Calculations on the C_Si defect near the SiO2/4H-SiC(11-20) interface after nitridation of the SiO2 (2.3 Å into 4H-SiC from interface 1, site bonded to 3 C + 1 N) with r2SCAN (remark: one site in one model; one charge is only metastable; the same calculation in HSE06 missed its lab check) yield an ε(+1/0) − E_VBM, 4H-SiC of -0.49 eV, an ε(0/-1) − E_VBM, 4H-SiC of 2.80 eV, an ε(0/-2) − E_VBM, 4H-SiC of 2.90 eV and an ε(-1/-2) − E_VBM, 4H-SiC of 3.00 eV.